Formula; Space group; Case; Functional; Result
TeSe2; C2; neutral O interstitial, 24-atom cell; r2SCAN+D3(BJ); largest shift of a host atom 0.349 Å
haydeeite (MgH6Cu3O6Cl2); -; F_O defect, on 1 of 18 sublattice sites; HSEsol; "calculated widest gap near the Fermi level 1.515 eV; calculated gap between filled and empty levels 1.515 eV; net spin moment of the cell 8 μB; largest spin moment on one atom 0.765 μB"